Calculated properties

B-doped wurtzite AlN with B on 4.17% of cation sites, 0 GPa, one Al46B2N48 quasirandom supercell, spatially uniform +P to −P switching through P6_3/mmc; GGA-PBEsol; P_s along c (ΔP/2) 136.0 μC cm⁻²
polar o-ZrO2 with 6.25% of the cations replaced by Sr, placed by filling adjacent cation planes normal to its b axis in turn, and 3.12% of the O sites vacant for compensation, mechanically free, Zr30Sr2O62 cell, lowest of the unconstrained pathways found for reversing the polarization of 32 formula units; GGA-PBEsol (remark: not checked against measurements); activation barrier for ferroelectric switching 47.9 meV per formula unit
gaseous (COF)2, name: oxalyl fluoride; B2GP-PLYP-D3(BJ)//ωB97X-D3(BJ) (remark: not checked against measurements); E(neutral) − E(anion) with both at the neutral equilibrium geometry 0.75 eV; VDE (anion) 1.99 eV
Ir(hfac)(CO)2 adsorbed on Ir(211), hfac: hexafluoroacetylacetonate; detailed balance with unit sticking on rev-vdW-DF2 (remark: this method missed its lab check on binding energies; some starts fell apart, so it may be short-lived); log₁₀ of the desorption rate coefficient in s⁻¹ at 200 °C -26.5; log₁₀ of the desorption rate coefficient in s⁻¹ at 300 °C -18.7; log₁₀ of the desorption rate coefficient in s⁻¹ at 400 °C -13.3